Task: estimate the rev-vdW-DF2 result for Sb2AsTeS [C2/m].
Answer: enthalpy of formation -0.15 eV atom⁻¹

Task: estimate the LDA result for Ni3AgAl4(110) [No. 123] (8.1 Å thick film) (remark: doubtful: it includes the strain energy of another functional's geometry).
Answer: surface formation energy 1.77 J m⁻²

Task: estimate the PBEsol+DMFT result for Fe2Co2Al7(010) [No. 12] (3.7 Å thick film).
Answer: calculated energy gap 0.00 eV

Task: estimate the r²SCAN result for the (100) surface of LaRuIrB2 [I-4m2] (7.8 Å film).
Answer: electronic density of states near the Fermi level (within about 0.2 eV) 0.467 states/eV per atom